First-principles data

Q: What does PET-OMat-S (machine-learned potential) give for TiVO4 (space group Cmmm) (+0.5% biaxial strain in the (010) plane)?
A: The energy relative to the unstrained cell is 0.876 meV/atom and the mean in-plane stress, positive in tension is 2.608 GPa.

Task: estimate the EAM (force field) result for rhombohedral intermetallic Co2CuAl2 (space group R-3m) (-3.6% biaxial strain in the (0001) plane, other dimensions held).
Answer: energy relative to the unstrained cell 25.49 meV/atom and mean in-plane stress, positive in tension -9.648 GPa

Task: estimate the MACE-MPA-0 (machine-learned potential) result for tetragonal strontium titanium ruthenium oxide (Sr2TiRuO6) (space group I4/m) (-3.6% biaxial strain in the (100) plane).
Answer: energy relative to the unstrained cell 26.95 meV/atom and mean in-plane stress, positive in tension -10.03 GPa

Q: What does DFT (PBEsol) give for Ta3NbO10 (space group Amm2) (-3.6% biaxial strain in the (001) plane)?
A: The energy relative to the unstrained cell is 23.75 meV/atom and the mean in-plane stress, positive in tension is -6.053 GPa.

Task: estimate the PET-OMAD-S (machine-learned potential) result for trigonal intermetallic Li5In4 (space group P-3m1) (+0.8% uniaxial strain along [11-20]).
Answer: energy relative to the unstrained cell 0.147 meV/atom and uniaxial stress, positive in tension 0.319 GPa

Q: What does GFN1-xTB (tight binding) give for trigonal ZrSSe (space group P3m1) (-2.4% uniaxial strain along [11-20]) (remark: doubtful: it relaxed to a cell whose proportions differ from the given one's by over 8%)?
A: The energy relative to the unstrained cell is 3.020 meV/atom and the uniaxial stress, positive in tension is -1.768 GPa.

Task: estimate the PBE+D3(BJ) result for orthorhombic niobium tungsten molybdenum selenide (NbW2MoSe8) (space group Pmm2) (-1.2% uniaxial strain along [001]).
Answer: energy relative to the unstrained cell 1.653 meV/atom and uniaxial stress, positive in tension -2.161 GPa

Task: estimate the PET-OMAD-S (machine-learned potential) result for cubic perovskite caesium lead bromide (+5.4% shear strain between [110] and [001]).
Answer: energy relative to the unstrained cell 1.192 meV/atom and shear stress 0.189 GPa

Task: estimate the PET-OMAD-S (machine-learned potential) result for hexagonal ordered Ge1.5Si1.5N4 (space group P-6) (-2% biaxial strain in the (0001) plane).
Answer: energy relative to the unstrained cell 12.71 meV/atom and mean in-plane stress, positive in tension -9.034 GPa

Q: What does PET-OMAD-S (machine-learned potential) give for rhombohedral hafnium tantalum carbide (HfTaC2) (space group R-3m) (+1.6% uniaxial strain along [1-100])?
A: The energy relative to the unstrained cell is 3.317 meV/atom and the uniaxial stress, positive in tension is 5.827 GPa.

Task: estimate the CHGNet 0.3.0 (machine-learned potential) result for a 2D sheet of WSSe (-1.6% biaxial strain in its plane).
Answer: energy relative to the unstrained cell 6.463 meV/atom and mean in-plane stress, positive in tension -2.107 N/m

Q: What does PET-OMAD-S (machine-learned potential) give for wurtzite lithium fluoride (space group P6_3mc) (-1% biaxial strain in the (0001) plane)?
A: The energy relative to the unstrained cell is 0.565 meV/atom and the mean in-plane stress, positive in tension is -0.945 GPa.

Task: estimate the PET-OMAD-S+D3(BJ) (machine-learned potential) result for orthorhombic Cd3ZnTe2Se2 (space group Amm2) (-3.6% uniaxial strain along [001]).
Answer: energy relative to the unstrained cell 2.838 meV/atom and uniaxial stress, positive in tension -0.805 GPa

Q: What does r2SCAN meta-GGA give for a sheet of Sb2Se2Te (-3% biaxial strain in its plane)?
A: The energy relative to the unstrained cell is 16.64 meV/atom and the mean in-plane stress, positive in tension is -3.129 N/m.

Task: estimate the MACE-MPA-0 (machine-learned potential) result for MnFeNi6 (space group P4/mmm) (+1.6% biaxial strain in the (001) plane).
Answer: energy relative to the unstrained cell 4.845 meV/atom and mean in-plane stress, positive in tension 4.106 GPa

Task: estimate the PET-OMat-S (machine-learned potential) result for hexagonal zirconium aluminum carbide (Zr3Al3C5) (space group P6_3/mmc) (-4.5% biaxial strain in the (10-10) plane).
Answer: energy relative to the unstrained cell 70.00 meV/atom and mean in-plane stress, positive in tension -21.78 GPa

Q: What does r2SCAN meta-GGA give for orthorhombic HfTiSi2O8 (space group Pmmm) (-3% biaxial strain in the (010) plane) (remark: doubtful)?
A: The energy relative to the unstrained cell is 41.03 meV/atom.

Q: What does Stillinger-Weber (force field) give for Hg2Zn2SeSTe2 (space group P3m1) (+1.5% uniaxial strain along [0001])?
A: The energy relative to the unstrained cell is 1.347 meV/atom and the uniaxial stress, positive in tension is 1.062 GPa.

Q: What does DFT (PBEsol) give for orthorhombic barium lead tin oxide (BaPbSn2O6) (space group Amm2) (-4.5% biaxial strain in the (100) plane, other dimensions held)?
A: The energy relative to the unstrained cell is 71.71 meV/atom and the mean in-plane stress, positive in tension is -20.94 GPa.

Task: estimate the PET-OMat-S (machine-learned potential) result for Sn2GeSi3N8 (space group Pm) (-3% biaxial strain in the (010) plane).
Answer: energy relative to the unstrained cell 23.32 meV/atom and mean in-plane stress, positive in tension -9.827 GPa

Task: estimate the PET-OMat-S (machine-learned potential) result for trigonal ordered In0.5Al0.5N (space group P3m1) (+1% uniaxial strain along [0001]).
Answer: energy relative to the unstrained cell 1.176 meV/atom and uniaxial stress, positive in tension 2.821 GPa

Task: estimate the PET-MAD-S 1.6 (machine-learned potential) result for Sr4CuCoN4 (space group C2/m) (-0.5% biaxial strain in the (001) plane).
Answer: energy relative to the unstrained cell 0.394 meV/atom and mean in-plane stress, positive in tension -0.677 GPa

Q: What does EAM (force field) give for orthorhombic intermetallic WMo2 (space group Fmmm) (+1.5% biaxial strain in the (001) plane)?
A: The energy relative to the unstrained cell is 10.28 meV/atom and the mean in-plane stress, positive in tension is 6.767 GPa.

Q: What does r2SCAN meta-GGA give for In4O4SeS (space group P-6m2) (-1% biaxial strain in the (0001) plane)?
A: The energy relative to the unstrained cell is 2.209 meV/atom and the mean in-plane stress, positive in tension is -2.157 GPa.

Q: What does SevenNet-l3i5+D3(BJ) (machine-learned potential) give for orthorhombic bismuth orthotantalate (space group Cmc2_1) (-0.75% uniaxial strain along [100])?
A: The energy relative to the unstrained cell is 0.848 meV/atom and the uniaxial stress, positive in tension is -2.614 GPa.

Task: estimate the DFT (PBE) result for trigonal MgZn3S2Se2 (space group P3m1) (-0.75% uniaxial strain along [0001]).
Answer: energy relative to the unstrained cell 0.370 meV/atom and uniaxial stress, positive in tension -0.703 GPa

Q: What does DFT (PBEsol) give for HfZrO4 (space group P-4m2) (-2.25% biaxial strain in the (001) plane)?
A: The energy relative to the unstrained cell is 21.74 meV/atom and the mean in-plane stress, positive in tension is -14.20 GPa.

Task: estimate the MACE-MPA-0 (machine-learned potential) result for rhombohedral titanium niobium nitride (Ti2Nb3N5) (space group R-3m) (+1% biaxial strain in the (11-20) plane).
Answer: energy relative to the unstrained cell 2.810 meV/atom and mean in-plane stress, positive in tension 4.293 GPa

Task: estimate the DFT (PBEsol) result for orthorhombic perovskite potassium metaniobate (+1.5% shear strain between [100] and [010]).
Answer: energy relative to the unstrained cell 0.822 meV/atom and shear stress 1.365 GPa

Task: estimate the DFT-LDA result for Sn7Si (space group P3m1) (+1.5% biaxial strain in the (0001) plane, other dimensions held).
Answer: energy relative to the unstrained cell 5.166 meV/atom and mean in-plane stress, positive in tension 1.673 GPa

Task: estimate the r2SCAN meta-GGA result for γ-pentaniobium trisilicide (-3% biaxial strain in the (11-20) plane).
Answer: energy relative to the unstrained cell 34.53 meV/atom and mean in-plane stress, positive in tension -11.29 GPa

Task: estimate the vdW-DF-cx result for rhombohedral ordered Mg0.5Zn0.5Te (space group R3m) (-1% uniaxial strain along [11-20]).
Answer: energy relative to the unstrained cell 0.482 meV/atom and uniaxial stress, positive in tension -0.448 GPa